Computed values

formula & system & theory & remark & shortest bond from adsorbate S to surface Ru [Å] \\
\hline
H$_2$S adsorbate on a clean RuAl(110) substrate & intact molecule, surface coverage 1.00 nm^-2 & vdW-DF2 & at best metastable, as a reacted form is lower in r2SCAN+rVV10 & 2.50 \\